DFT results

| formula | symmetry | case | functional | remark | result |
|---|---|---|---|---|---|
| beta-silicon nitride | - | Al–Al defect pair (Al_Si–Al_Si), charge -1, spin 1/2, about Cs symmetry, nucleus: Si with 4 N at 1.69 to 1.75 Å, 4.4 Å from the atom with the most spin, mean of 2 alike | r²SCAN on HSE06 geometries | the isotropic part lacks core polarization | isotropic part of the ²⁹Si hyperfine tensor 0.99 MHz; axial component b of the ²⁹Si hyperfine tensor (A∥ = a + 2b) -0.14 MHz |
| Si-Br cleavage in Si(SiH₃)₃-Br by F⁻ (halogen-etched Si cluster model, aqueous) | - | 3 further explicit waters, etchant at 1 mol/L, associative path | r²SCAN-D4/SMD//B3LYP-D4 | this method missed its lab check; the change with temperature is unreliable; rough, as its top isn't a saddle | lg(k/s⁻¹) per bond from Eyring theory at 80 °C and c(etchant) = 1 mol/L 6.0 |
| single-layer SnS-type SiGeS₂ with upper Si/S and lower Ge/S atoms | - | in a form with the polar displacement turned along the zigzag axis, on the polar form's lattice | r²SCAN+rVV10 | not checked against measurements; the gap closes away from the polar form, so it's sensitive to the k-mesh | energy relative to the polar phase 1189.34 meV per 4-atom cell |
| amorphous 4:1:1 indium-gallium-zinc oxide | - | O atom (bonded to 3 In and 1 Ga; 3.84 Å from the defect) at an O vacancy holding one H (charge -1; as H on metal; the missing O was bonded to 4 In; nearest metals In at 1.6 Å, In at 2.0 Å, In at 2.3 Å, In at 2.7 Å and In at 3.8 Å) | r2SCAN | not checked against measurements; a learned potential made the glass; it may ionize in a larger cell; metals trap two of the electrons, and in HSE06 such forms are almost never as stable as charge +1; without the cell's charged background, about 0.2 eV higher per unit of positive charge; with the core hole its sign may differ | O 1s BE shift (initial state only) vs. mean O BE of the defect-free film 0.15 eV; initial-state contribution to the O 1s binding energy shift, referenced to the same atom with no defect present -0.24 eV |
| hydroxylated α-cristobalite SiO₂(101) (single silanols, 4.9 OH/nm²) | - | O atom (in C3H9O4Si; bonded to O and Si; accepting an H bond from O) of the adsorbed product of the step O-SiHMe(OEt)* + O3 → O-SiMe(OEt)(OOOH)* (earlier: SiHMe(OEt)2 binds at O-H and loses OEt as EtOH), coverage 0.61 per nm² | r²SCAN+rVV10 | the product may have lower forms | O–O bond length 1.48 angstrom; length of the O–Si bond 1.68 angstrom; H···A hydrogen-bond length (accepted from O) 1.76 angstrom; vertical distance above the highest heavy atom of the adsorbate-free surface 1.4 angstrom |
| fluorinated α-Al2O3(0001), with 15.3 F per nm² | - | ligand transfer F* + TaCl5 → Cl* + TaFCl4, which hands Cl to a top Al atom (originally bonded to 3 O and 3 F), 1.37 nm² cell | ωB97M-V//r²SCAN+rVV10 | r2SCAN+rVV10 missed its lab check on barriers; a lower path may exist; a surface atom is also pulled from its site | activation energy from the adsorbed state 2.16 eV; ΔETS (relative to the separated reactants) 1.75 eV; reverse barrier height referenced to an intermediate 0.30 eV |
| clean GaAs(110) surface | - | C atom (in CH3; bonded to 3 H, and to Ga of the surface) of the adsorbed product of the step AlMe3 → AlMe2* + Me*, coverage 0.74 per nm² | r²SCAN on r²SCAN+rVV10 geometries | the product may have lower forms | C Bader charge (ground state) -0.37 e; Q_Bader of C (final state, incl. core-hole charge) -1.21 e; ΔN_Bader of the adsorbate (core-hole state minus ground state, overestimates charge transfer) 0.42 |
| N-doped Au Σ5 (310)[001] symmetric tilt grain boundary (fcc) | - | one solute atom per 0.54 nm² | r2SCAN | this method missed its lab check | lowest segregation energy, referenced to an interstitial site in bulk Au (negative values favour segregation) -0.71 eV |
| V_O with added H near the a-La₂O₃/a-SiO₂ interface | - | 6.1 Å into the amorphous La2O3 from interface 1 | HISS | one site in one model; a nearby site is lower; a lower state of another sort isn't counted; a lower structure may be missing; the passivant doesn't stay bonded at the defect; its depth differs with its charge; not checked against measurements | defect passivation energy, H₂ molecule reference, mid-gap Fermi level of amorphous La₂O₃ (negative = energy released) -1.59 eV |
| amorphous HfO2 with 6.7 F per nm² | - | surface F atom (bonded to 2 Hf; 1.6 Å below the adsorbate-free surface's top heavy atom) beside reacted F2 (split into 2 × F (on Hf)), coverage 0.84 per nm² | PBEsol ΔSCF on r²SCAN+rVV10 geometries | its lab check passed, but had no case like this; one small patch, and a learned potential made the glass; the surface is metastable, as it has a lower form; other products may be lower | F 1s BE (vs. E_vac of the adsorbate-free surface, one-point calibration to experiment) 690.67 eV |
| aqueous [Y(SO₄)₂(H₂O)₇]⁻ ion | - | capped square antiprismatic, singlet, ligand bound by 2 sulfuryl O; ligand, in any protonation state: sulfate | B3LYP-D4/C-PCM with no outer waters | - | harmonic frequency of the highest-energy normal mode 3818 1/cm |
| Ta migration along the Ti-terminated Rh(111)/TiN(111) coincidence interface | - | matched at 16:13 surface cells, rotated by 13.9°, TiN strained by -0.4% and -0.4% | RPBE | the same calculation in r2SCAN missed its lab check; an idealized interface; metastable, as the host can rebuild around the defect | segregation energy from the energetically most favorable site in bulk rhodium (negative if exothermic) 0.15 eV |
| wurtzite-phase CdS (P6_3mc) with an In concentration of 2.8×10²⁰ cm⁻³ (1.39% of the Cd sites) | - | periodic array of neutral dopants, at the undoped r2SCAN+rVV10 lattice, no spin-orbit coupling | TASK on r²SCAN geometries | not checked against measurements | dopant scattering strength for electrons 0.46 eV from the band edge at scattering vector 0.31 Å⁻¹, as rms matrix element times cell volume 320 eV Å³ |
| elementary step CH₃CH(CH₃)NH₂* → CH₃CH(CH₃)NH* + H* on the Al/Cu-terminated θ-CuAl₂(101) surface | - | - | RPBE//rev-vdW-DF2 | not checked against measurements | ΔE of reaction with adsorbates at infinite separation -0.12 eV |
| amorphous 1:4:1 indium-gallium-zinc oxide | - | O atom (bonded to 1 In and 2 Ga; 3.02 Å from the defect) at an O vacancy (charge 0; the missing O was bonded to 1 In, 1 Ga and 1 Zn; nearest metals Ga at 1.5 Å, In at 1.8 Å, Zn at 2.5 Å, Ga at 3.3 Å and Ga at 3.5 Å) | HSE06 on r²SCAN geometries | such values missed their lab check; a learned potential made the glass | nuclear quadrupole coupling constant C_Q of ¹⁷O 6.92 MHz |
| the reaction RhCl(CO)2* → RhCl(CO)* + CO* on Rh(111) precovered with 15.9 Zn per nm² | - | 1.01 nm² cell | harmonic transition-state theory on RPBE//rev-vdW-DF2 | may be too fast, as any rise to the separated fragments isn't counted | reactive sticking coefficient at 300 °C (log10) -5.4 |
| HfN | Fm-3m | Ru on Hf's site at the coherent twin boundary through the cations on (111) | r2SCAN | - | net atomic charge of Ru from Bader analysis, site nearest the fault plane -0.12 e |
| Si at the Σ3 symmetric tilt GB (coherent twin, plane (112), axis [11̄0]) in bcc W | - | substituting for W, 8.13 solute atoms per nm² | LAK + Landauer transport | the same calculation in r2SCAN missed its lab check on pure metals' clean boundaries; the solute changed the boundary's structure; may not be converged | ΔRA relative to the clean boundary 1.12 fΩ m²; specific resistance 2.23 fΩ m²; R̄ 62.0 %; area-normalised Landauer conductance, G/A 0.2781 ×10¹⁵ S/m² |
| gas-phase proton-transfer reaction BHCl₂ + H₂ → BH₂Cl + HCl | - | - | PW6B95-D3(BJ)//ωB97X-D3(BJ) | the same calculation in ωB97M-V missed its lab check on activation energies | activation enthalpy at 298 K relative to the separated reactants on the singlet surface 137.9 kJ/mol |
| amorphous Al₂O₃ capped with amorphous ZrO₂ | - | O atom (bonded to 3 Zr at 2.01 to 2.19 Å; 2.5 Å from the defect's centre; 0.7 Å into the amorphous ZrO2 from the interface) at an O vacancy (charge 0; 1.9 Å into the amorphous ZrO2 from the interface) in a stack | HSE06 | one small model of the interface | O IAO charge (ground state) -0.74 e |
| amorphous In-Ga-Zn oxide (In:Ga:Zn = 1:2:1) | - | Ga atom (bonded to 4 O; 3.41 Å from the defect) at an O vacancy holding two H (charge 0; as two H on metals; the missing O was bonded to 2 In, 1 Ga and 1 Zn; nearest metals Zn at 2.1 Å, In at 2.2 Å, Ga at 2.3 Å, In at 2.4 Å and In at 3.3 Å) | r2SCAN | such values missed their lab check; a learned potential made the glass | gallium-71 quadrupolar coupling C_Q 14.7 MHz; asymmetry ηQ of the quadrupole coupling tensor 0.66 |
| ferroelectric orthorhombic (Pca2_1) Hf₀.₅Zr₀.₅O₂(001) sandwiched between short-circuited Si-terminated CoSi₂(001) electrodes | - | 8 cation planes thick, ordered alloy, fluorite-type CoSi2 strained to fit the film, abrupt single-domain model, polarization counted from cubic fluorite, with 1/2 H added for each outermost cation at its top interface | TASK on r²SCAN+rVV10 geometries | not checked against measurements; the electrode is strained by up to 5.1%; such voltages were far off in lab checks, mostly with the wrong sign | (φn^top − φn^bottom)/e at zero displacement field -0.36 V |
| a rearranged form of hydroxylated tetragonal SrTiO3(001), SrO-ended, with OH that bridge two Sr and lattice OH, after replacing 6.6 OH per nm² by Cl | - | 1.21 nm² cell | HSE06//r²SCAN+rVV10 | a rebuilt layer, which a real surface needn't reach | HOMO level of the slab's upper half relative to vacuum -7.76 eV; E_LUMO − E_vac for the upper half of the slab -4.24 eV |
| amorphous In-Ga oxide (In:Ga = 1:1) | - | Ga atom (bonded to 5 O; 3.36 Å from the defect) at interstitial H (charge -1; as H on metal; nearest metals Ga at 1.8 Å, In at 2.1 Å, In at 2.3 Å, In at 3.0 Å and Ga at 3.3 Å) | LAK on r²SCAN geometries | such values missed their lab check; a learned potential made the glass; usually not the lowest form at this charge | gallium-71 quadrupolar coupling C_Q -14.9 MHz |
| c-boron nitride | - | N antisite on the B site, net spin 1 μB at charge -1 and 0 μB at charge -2, in a metastable form at charge -2 | HISS + one-dimensional multiphonon theory with HSE06 coupling | depends on where the coupling is taken; such values missed their lab check badly, and real capture can be far faster | direct NMP electron capture cross section, 300 K, charge state -1 4.7e-19 cm² |
| CdTe | F-43m | interstitial Ag at the perfect screw dislocation, Burgers vector 1/2⟨110⟩, line along ⟨110⟩, core structure: shuffle set, in the middle of a six-membered ring, one defect per 18.5 Å of line | r2SCAN | this method missed its lab check in Si; the core shifts or is rebuilt, so it depends on the defects' spacing | segregation energy to the dislocation with EF at VBM + 0.12 eV, sign chosen so that positive means attraction 0.47 eV; segregation energy to the dislocation with EF at VBM + 1.07 eV, sign chosen so that positive means attraction 0.47 eV |
| Cu (copper) | Fm3̄m | random distribution of I on the Cu sublattice, 5.8 per 100 lattice sites | r²SCAN on PBEsol geometries | the lattice partly rebuilt itself on relaxing; a cell changed shape, which a film might not allow; not fully relaxed | N(EF) 0.27 states/(eV atom) |
| Ru (ruthenium) | P6₃/mmc | cleavage along a (0001) plane doped with Ta at Ru sites, 15.79 Ta per nm² or 1 per primitive cell of the plane, neutral cell, cut between atomic planes 2.13 Å apart | r²SCAN+rVV10 on r²SCAN geometries | not checked against measurements; may be of another magnetic state | W_sep(with Ta) − W_sep(pure) per Ta atom for rigid cleavage -0.03 eV; maximum traction under rigid separation (estimated at the r2SCAN peak-traction opening) 41.0 GPa; peak traction change Δσ_max/σ_max,0 relative to the pure crystal (estimated at the r²SCAN peak opening) -0.2 % |
| [Sb(H₃SiO₄)(OH)₂] dissolved in water | - | trigonal pyramidal, singlet, ligand bound by 1 O, protonated at O ×3; ligand, in any protonation state: silicate | ωB97M-V/SMD//B3LYP-D4 with 12 explicit outer waters | - | sum of IAO charges on the outer-shell water molecules 0.05 e |
| W(cyclo[CCHCHCHCHCH]) adsorbed on Si-terminated tetragonal WSi2(112) precovered with 14.5 Si per nm² | - | 1.24 nm² cell | RPBE//rev-vdW-DF2 | the same calculation in rev-vdW-DF2 missed its lab check on clean surfaces; the surface itself rearranges; the layer rearranges into a higher form than its reference, and a lower one may exist; the search may have missed a lower arrangement of the layer | formation energy with W(s), CH₄(g) and H₂(g) as reference states 7.95 eV; ΔE_ads relative to the clean surface (positive = weaker adsorption) 0.98 eV |
| amorphous gallium-zinc oxide (2:1 Ga:Zn) | - | O atom (bonded to 2 Ga and 1 Zn; 3.13 Å from the defect) at an O vacancy (charge +2; the missing O was bonded to 2 Ga and 2 Zn; nearest metals Ga at 2.1 Å, Zn at 2.2 Å, Ga at 2.4 Å, Ga at 3.5 Å and Zn at 3.5 Å) | r2SCAN | not checked against measurements; a learned potential made the glass; includes a lasting rearrangement of the glass; without the cell's charged background, about 0.2 eV higher per unit of positive charge; with the core hole its sign may differ | O 1s BE shift (initial state only) vs. mean O BE of the defect-free film 0.11 eV; initial-state contribution to the O 1s binding energy shift, referenced to the same atom with no defect present 0.03 eV |
| Ga vacancy (V_Ga) near the heterojunction of pseudomorphic Al₀.₅Ga₀.₅N with GaN(0001) | - | 6.2 Å into the GaN from interface 1, the Ga face, (0001), of GaN against Al0.5Ga0.5N, at a site bonded to 4 N | HSE06 | one site in one model; the defect moves or rebonds away from this site; this method missed its lab check | (+3/0) charge transition level above the VBM of Al₀.₅Ga₀.₅N 1.34 eV; (+3/0) charge transition level below the CBM of Al₀.₅Ga₀.₅N 2.81 eV |